compound; space group; method; electron band mass [m_0]
Ge3Se2Te; P3m1; MVS; 0.17